GGA-PBEsol predicts that the Zr_Ti defect in β-barium orthotitanate (1 in 4) has a calculated largest spacing between adjacent energy levels near the Fermi level of 4.111 eV and a calculated HOMO-LUMO gap of 4.111 eV.
LDA gives Sb2SSe2 (C2/m) an average volume per atom of 24.4 A^3/atom.
r²SCAN gives a neutral Cr vacancy in ScWCr4 (F-43m) (24-atom cell) a DOS within ~0.4 eV of EF of 0.762 states/eV per atom.
OFR2 predicts that the neutral Ca_Cd defect in CdPdCa (Pnma) (24-atom cell, from the pure elements) (remark: doubtful: it includes the strain energy of another functional's geometry) has a defect formation energy of 0.30 eV.